Task: estimate the optB88-vdW result for Mo on the Ti site (Mo$_\text{Ti}$) in rocksalt TiN (substituted fraction x = 1/16) (remark: doubtful: it includes the strain energy of another functional's geometry).
Answer: ΔE$_{sub}$ 3.18 eV

Q: What does AM05 give for Sb on the Si site (Sb$_\text{Si}$) in Ru2 Si2 Y1 (space group No. 139) (substituted fraction x = 1/10) (remark: doubtful: it includes the strain energy of another functional's geometry)?
A: The ΔE$_{sub}$ is 1.33 eV.

Q: What does r²SCAN give for C on the N site (C$_\text{N}$) (next to 6 In) in Al1 In1 N3 Sc1 (space group No. 164) (substituted fraction x = 1/24)?
A: The ΔE$_{sub}$ is 3.16 eV.

Task: estimate the AM05 result for Sc on the Nb site (Sc$_\text{Nb}$) (site 2 of 3) in Al2 C2 Hf1 Nb3 (space group No. 156) (substituted fraction x = 1/12) (remark: doubtful: it includes the strain energy of another functional's geometry).
Answer: ΔE$_{sub}$ -0.14 eV